DFT results

PET-OMAD-S (machine-learned potential) run on LaPt₂Al [R3̄m, no. 166] finished: lowest optical phonon at the zone centre (negative if imaginary) = 75.78 cm⁻¹
DFT (r2SCAN) run on Pt₂Pd₂Zn [Immm, no. 71] finished: volume = 14.8 Å³ per atom